- t-ZrO2:Mg (P42/nmc) with 6.25% Mg on the cation sublattice and 3.12% charge-compensating V_O on the O sublattice, clamped to the polar phase's (111) plane at +2% biaxial strain, in its own lowest orientation, one quasi-random Zr30Mg2O62 cell: r2SCAN+rVV10 (remark: the tetragonal cell is distorted, and is tetragonal only on average) mean Bader charge of Mg 1.77 e, mean Bader charge of Zr 2.69 e, mean Bader charge of O -1.36 e
- P21/c ZrO2 with 3.12% of the cations replaced by Mg and 3.12% by W, stress-free, one quasi-random Zr30MgWO64 cell: r2SCAN+rVV10 mean Bader charge of Mg 1.78 e, mean Bader charge of Zr 2.68 e, mean Bader charge of W 3.13 e, mean Bader charge of O -1.33 e
- orthorhombic antipolar ZrO2 (space group No. 61, Pbca) containing magnesium on 3.12% of its cation sites and charge-balancing oxygen vacancies on 1.56% of its O sites, clamped to the polar phase's (001) plane at -3% biaxial strain, in its own lowest orientation, one quasi-random Zr31MgO63 cell: r2SCAN+rVV10 mean Bader charge of Mg 1.77 e, mean Bader charge of Zr 2.68 e, mean Bader charge of O -1.35 e
- Mg- and Mo-codoped o-ZrO2 (Pca2₁), Mg at 3.12% and Mo at 3.12% of the cation sublattice, stress-free, one quasi-random Zr30MgMoO64 cell: r2SCAN+rVV10 mean Bader charge of Mg 1.78 e, mean Bader charge of Zr 2.69 e, mean Bader charge of Mo 2.85 e, mean Bader charge of O -1.33 e
- random zinc-blende Zn0.667Mg0.333Se alloy: r2SCAN mean Bader charge of Mg 1.65 e, mean Bader charge of Zn 0.84 e, mean Bader charge of Se -1.11 e
- wurtzite ZnO with Mg on 25% of the cation sites, with the dopants filling adjacent basal planes in turn, stress-free, Zn36Mg12O48 cell: r2SCAN+rVV10 mean Bader charge of Mg 1.73 e, mean Bader charge of Zn 1.28 e, mean Bader charge of O -1.40 e
- monoclinic ZrO2, space group P21/c, doped with magnesium (6.25% of cation sites) and containing 3.12% compensating oxygen vacancies, stress-free, one quasi-random Zr30Mg2O62 cell: r2SCAN+rVV10 mean Bader charge of Mg 1.77 e, mean Bader charge of Zr 2.68 e, mean Bader charge of O -1.35 e
- polar orthorhombic (Pca21) HfO2 with Mg on 3.12% of the cation sites and compensating vacancies on 1.56% of the O sites, clamped to the polar phase's (111) plane at +1% biaxial strain, in its own lowest orientation, one quasi-random Hf31MgO63 cell: r2SCAN+rVV10 mean Bader charge of Mg 1.77 e, mean Bader charge of Hf 2.73 e, mean Bader charge of O -1.37 e
- rs-ZnO with 75 cation% Mg, stress-free, one quasi-random Mg36Zn12O48 cell: r2SCAN+rVV10 mean Bader charge of Mg 1.74 e, mean Bader charge of Zn 1.31 e, mean Bader charge of O -1.64 e
- monoclinic (P21/c) Hf0.5Zr0.5O2 with Mg on 3.12% of the cation sites and compensating vacancies on 1.56% of the O sites, clamped to the polar phase's (001) plane at -1% biaxial strain, in its own lowest orientation, one quasi-random Zr16Hf15MgO63 cell: r2SCAN+rVV10 mean Bader charge of Mg 1.76 e, mean Bader charge of Hf 2.71 e, mean Bader charge of Zr 2.68 e, mean Bader charge of O -1.35 e
- tetragonal (P42/nmc) Hf0.5Zr0.5O2 with Mg on 3.12% of the cation sites and compensating vacancies on 1.56% of the O sites, stress-free, one quasi-random Zr16Hf15MgO63 cell: r2SCAN+rVV10 mean Bader charge of Mg 1.77 e, mean Bader charge of Hf 2.73 e, mean Bader charge of Zr 2.70 e, mean Bader charge of O -1.36 e
- monoclinic Hf0.5Zr0.5O2, space group P21/c, doped with magnesium (6.25% of cation sites) and containing 3.12% compensating oxygen vacancies, clamped to the polar phase's (001) plane at -2% biaxial strain, in its own lowest orientation, one quasi-random Hf15Zr15Mg2O62 cell: r2SCAN+rVV10 mean Bader charge of Mg 1.76 e, mean Bader charge of Hf 2.71 e, mean Bader charge of Zr 2.67 e, mean Bader charge of O -1.36 e
- layered hexagonal (held flat) ZnO with Mg on 58.3% of the cation sites, stress-free, one quasi-random Mg28Zn20O48 cell: r2SCAN+rVV10 mean Bader charge of Mg 1.74 e, mean Bader charge of Zn 1.29 e, mean Bader charge of O -1.55 e
- wurtzite ZnO with Mg on 66.7% of the cation sites, (0001) film at -3% biaxial strain, one quasi-random Mg32Zn16O48 cell: r2SCAN+rVV10 mean Bader charge of Mg 1.73 e, mean Bader charge of Zn 1.26 e, mean Bader charge of O -1.57 e
- Mg/W co-doped tetragonal Hf0.5Zr0.5O2 (P42/nmc) with 3.12% Mg and 3.12% W on the cation sites, stress-free, one quasi-random Hf15Zr15MgWO64 cell: r2SCAN+rVV10 mean Bader charge of Mg 1.77 e, mean Bader charge of Hf 2.74 e, mean Bader charge of Zr 2.70 e, mean Bader charge of W 3.10 e, mean Bader charge of O -1.35 e
- orthorhombic antipolar HfO2 (space group No. 61, Pbca) containing magnesium on 3.12% of its cation sites and charge-balancing oxygen vacancies on 1.56% of its O sites, stress-free, one quasi-random Hf31MgO63 cell: r2SCAN+rVV10 mean Bader charge of Mg 1.77 e, mean Bader charge of Hf 2.73 e, mean Bader charge of O -1.37 e